Computed values

Crystal & Symmetry & Case & Theory & Result \\
\hline
(100) Al$_{2}$Mo$_{2}$Ti surface & P4/mbm, tetragonal & 10.1 Å thick film & PBEsol & E$_{surf}$ 2.80 J/m^2 \\
tetragonal Ag2MgSiTe4 & I-42m & - & mBEEF & calculated widest gap in the density of states around E$_{F}$ 1.047 eV; calculated electronic gap between occupied and empty levels 1.047 eV \\
Sn$_{2}$Ag$_{2}$La & I4/mmm, tetragonal & - & PBEsol & volume per atom 23.8 Å³ per atom \\
HgCa$_{2}$Br$_{6}$ & C2/m, monoclinic & - & HSE06+D3(BJ) & calculated minimum direct energy gap 3.272 eV \\